Simulation summary

| Formula | Symmetry | System | Functional | Result |
|---|---|---|---|---|
| Mg₂AuAg | Fm3̄m | - | r2SCAN meta-GGA | lattice parameter a 6.562 Å; ρ_calc 8.307 g cm⁻³; ⟨dNN⟩ 2.842 Å; shortest interatomic distance 2.842 Å |
| Hf₆PtBi | Pm3̄ | neutral vacancy on the platinum sublattice (VPt), 32-atom simulation cell | MS1 | DOS near EF (about ±0.4 eV) 0.875 states/eV per atom |
| CsRb₂Au₃As₂ | R3̄m | silver at the gold position (AgAu), 1 in every 12 substituted | GAM | substitution energy 0.4 eV |
| Pt₄NiAg | P4/mmm | (110) face, film 7.8 angstroms in thickness | DFT (PBEsol) | calculated band gap Eg 0.0 eV |